Calculated properties

Calculations on Ba2V4Te3O18 (space group C2/c) with HSE06 hybrid DFT yield an ε_inf of 3.79, a refractive index (RI) of 1.95, a linear birefringence of 0.138, a sub-bandgap reflectance of 0.103 and an electronic polarizability α_e of 47.5 Å³ per formula unit.